Simulation summary

r2SCAN+rVV10 predicts that (Nb_Mg)_2(Li_Mg)_6 in rock-salt MgO, 16-f.u. cell (lowest arrangement found, stress-free, space group Fmmm) (remark: not checked against measurements) has a mean bond distance around Mg of 2.082 Å, a shortest bond distance involving magnesium of 2.012 Å, a Mg effective coordination number of 5.9, a greatest distance of any Mg atom from its ideal site of 0.10 Å, a mean bond distance around Li of 2.100 Å and a shortest bond distance involving lithium of 1.997 Å.